Computed values

Q: What does rev-vdW-DF2 give for NiI2* → NiI* + I* on the Al-terminated NiAl(100) surface?
A: The TS Ni···I distance (bond cleavage) is 4.06 angstrom, the transition-state imaginary-mode wavenumber with immobile slab atoms, sign dropped is 13 cm⁻¹, the net adsorbate charge at the transition state from Bader analysis is -2.59 e and the zero-point energy contribution to the forward activation barrier is 0.00 eV.